{"compound": "LuPt2Si2", "space_group": "I4/mmm, no. 139", "method": "DFT (r2SCAN)", "remark": "not checked against measurements; the lattice has imaginary phonons at 295 K in one or more functionals", "share of the projected density of states at the Fermi level (Si s orbitals) [%]": 3, "share of the projected density of states at the Fermi level (Si p orbitals) [%]": 25, "share of the projected density of states at the Fermi level (Si d orbitals) [%]": 1}
{"compound": "gamma-MoNi3", "system": "with the a axis shorter than b", "method": "DFT (r2SCAN)", "remark": "not checked against measurements", "share of the projected density of states at the Fermi level (Mo s orbitals) [%]": 1, "share of the projected density of states at the Fermi level (Mo p orbitals) [%]": 1, "share of the projected density of states at the Fermi level (Mo d orbitals) [%]": 34, "share of the projected density of states at the Fermi level (Ni s orbitals) [%]": 5, "share of the projected density of states at the Fermi level (Ni p orbitals) [%]": 3, "share of the projected density of states at the Fermi level (Ni d orbitals) [%]": 56}
{"compound": "Ni3Sb", "space_group": "Pmmn", "system": "with the a axis shorter than b", "method": "DFT (r2SCAN)", "remark": "not checked against measurements", "share of the projected density of states at the Fermi level (Ni s orbitals) [%]": 4, "share of the projected density of states at the Fermi level (Ni p orbitals) [%]": 3, "share of the projected density of states at the Fermi level (Ni d orbitals) [%]": 79, "share of the projected density of states at the Fermi level (Sb s orbitals) [%]": 2, "share of the projected density of states at the Fermi level (Sb p orbitals) [%]": 12}
{"compound": "CaCu5", "space_group": "P6/mmm, no. 191", "method": "DFT (r2SCAN)", "remark": "not checked against measurements", "share of the projected density of states at the Fermi level (Ca s orbitals) [%]": 8, "share of the projected density of states at the Fermi level (Ca p orbitals) [%]": 2, "share of the projected density of states at the Fermi level (Ca d orbitals) [%]": 6, "share of the projected density of states at the Fermi level (Cu s orbitals) [%]": 36, "share of the projected density of states at the Fermi level (Cu p orbitals) [%]": 21, "share of the projected density of states at the Fermi level (Cu d orbitals) [%]": 27}
{"compound": "Pt2CuIn", "space_group": "P4/mmm, no. 123", "method": "DFT (r2SCAN)", "remark": "not checked against measurements", "share of the projected density of states at the Fermi level (Pt s orbitals) [%]": 7, "share of the projected density of states at the Fermi level (Pt p orbitals) [%]": 5, "share of the projected density of states at the Fermi level (Pt d orbitals) [%]": 44, "share of the projected density of states at the Fermi level (Cu s orbitals) [%]": 1, "share of the projected density of states at the Fermi level (Cu p orbitals) [%]": 2, "share of the projected density of states at the Fermi level (Cu d orbitals) [%]": 14}
{"compound": "CaNiN", "space_group": "P4_2/mmc, no. 131", "method": "DFT (r2SCAN)", "remark": "not checked against measurements", "share of the projected density of states at the Fermi level (Ca s orbitals) [%]": 3, "share of the projected density of states at the Fermi level (Ca p orbitals) [%]": 1, "share of the projected density of states at the Fermi level (Ca d orbitals) [%]": 6, "share of the projected density of states at the Fermi level (Ni p orbitals) [%]": 3, "share of the projected density of states at the Fermi level (Ni d orbitals) [%]": 55, "share of the projected density of states at the Fermi level (N p orbitals) [%]": 33}
{"compound": "LuCd2", "space_group": "P6/mmm, no. 191", "method": "DFT (r2SCAN)", "remark": "not checked against measurements; the lattice has imaginary phonons at 295 K in one or more functionals", "share of the projected density of states at the Fermi level (Lu s orbitals) [%]": 3, "share of the projected density of states at the Fermi level (Lu p orbitals) [%]": 4, "share of the projected density of states at the Fermi level (Lu d orbitals) [%]": 69, "share of the projected density of states at the Fermi level (Cd s orbitals) [%]": 3, "share of the projected density of states at the Fermi level (Cd p orbitals) [%]": 19, "share of the projected density of states at the Fermi level (Cd d orbitals) [%]": 2}
{"compound": "SrAu5", "space_group": "P6/mmm, no. 191", "method": "DFT (r2SCAN)", "remark": "not checked against measurements", "share of the projected density of states at the Fermi level (Sr s orbitals) [%]": 8, "share of the projected density of states at the Fermi level (Sr p orbitals) [%]": 2, "share of the projected density of states at the Fermi level (Sr d orbitals) [%]": 6, "share of the projected density of states at the Fermi level (Au s orbitals) [%]": 38, "share of the projected density of states at the Fermi level (Au p orbitals) [%]": 22, "share of the projected density of states at the Fermi level (Au d orbitals) [%]": 25}